DFT results

crystal & system & method & Al-C distance (bond that the reaction forms) [Å] & Al-C Mayer bond order (bond that the reaction forms) \\
\hline
the reactant complex of the gas-phase ligand exchange Rh(EtCp)(chd) + AlCl3 → Rh(chd)Cl + Al(EtCp)Cl2 & singlet; chd: 1,3-cyclohexadiene & ωB97X-D3(BJ) & 2.17 & 0.58 \\